compound, theory, remark, result
Ag3Sn/ZnO(0001) Schottky junction, r2SCAN with HSE06 band edges, this method failed its lab check, electron barrier -0.25 eV; hole barrier 2.75 eV
amorphous Sc0.6Y0.4O0.91N0.39/GaN interface, r2SCAN with hybrid band edges, a learned potential made the glass, hole barrier -0.377 eV
V3Sn(111)/rhombohedral InSe(0001) junction, r2SCAN+rVV10, this method failed a lab check: work of separation, work of separation 1.93 J/m²
t-HfO2(001) (distorted by relaxation)/TaC(100) junction, r2SCAN+rVV10, this method missed its lab check, static permittivity of the film's bulk crystal along the normal 16.9; electronic permittivity of the film's bulk crystal along the normal 4.48
ZrGe2/Ge(111) Schottky junction, DFT-r2SCAN, -, interface energy 1.08 J/m²
cubic La(111)/TaSi2(0001) junction, r2SCAN+rVV10, -, work of separation 3.09 J/m²; shortest distance across 2.74 Å; contact potential -0.90 eV
film of In(101) on Zr-terminated orthorhombic perovskite-structured CaZrO3(010), r2SCAN+rVV10, -, spacing 2.57 Å
film of Rh(111) on fluorite-structured PbF2(110), r2SCAN+rVV10, -, spacing 2.26 Å
film of Sn(100) on sinoite-structured Si2N2O(110), r2SCAN+rVV10, this method failed its lab check, work of separation 1.06 J/m²; work of adhesion (at most twice the metal's surface energy) 1.06 J/m²
Pm-3n Mo3Si(100) on P42/mnm MnF2(100), r2SCAN+rVV10 with HSE06 band edges, this method failed a lab check: a barrier's change between two metals on one substrate, electron barrier 2.75 eV; hole barrier 2.06 eV
Y(0001) on ZrO2(001) (tetragonal zirconia structure), r2SCAN+rVV10 with HSE06 band edges, -, electron barrier 0.87 eV
Pm-3m ScPd3(110) on F-43m CdS(110), r2SCAN+rVV10 with HSE06 band edges, this method failed a lab check: a barrier's change between two metals on one substrate, electron barrier 0.56 eV; hole barrier 1.55 eV